| formula | space group | functional | perceptual lightness L* | CIELAB red-green coordinate a* | b* (CIELAB color) | C* |
|---|---|---|---|---|---|---|
| Sc₂HfN₂ | R3̄m, rhombohedral | r2SCAN | 76 | 3 | 7 | 7 |